First-principles data

CoIrAl2O8 (Immm)
functional: r2SCAN meta-GGA
D_calc: 6.450 g/cc
mean distance to the closest neighbouring atom: 1.864 angstrom
lattice parameter a: 5.842 angstrom
unit-cell parameter b: 6.111 angstrom
unit-cell edge length c: 6.247 angstrom
mean bond length at the Ir site for 6-fold coordination: 1.914 angstrom

CdHgIn8Sb8Se2 (Cm)
functional: DFT (PBEsol)
D_calc: 5.844 g/cc
mean distance to the closest neighbouring atom: 2.756 angstrom
lattice parameter a: 37.07 angstrom
lattice parameter β (conventional cell): 94.50 °
mean bond length at the Cd site for 4-fold coordination: 2.756 angstrom
mean bond length at the Hg site for 4-fold coordination: 2.795 angstrom